bare Cu(111) surface, ordered monolayer of C6H6O (R-OH → RO* + ½ H2, R = phenyl), molecules packed at 4.55 per nm², 2 to a cell by r2SCAN+rVV10 on rev-vdW-DF2 geometries (remark: this kind of calculation missed its lab check; such changes were mostly too negative) -> work function change upon coating -0.86 eV
bare W(110) surface, ordered monolayer of the thiol C11H24OS (R-SH → RS* + ½ H2, R = 11-hydroxyundecyl), molecules packed at 4.04 per nm², 2 to a cell by r2SCAN+rVV10 on rev-vdW-DF2 geometries (remark: this kind of calculation missed its lab check; such changes were mostly too negative) -> work function change upon coating -1.83 eV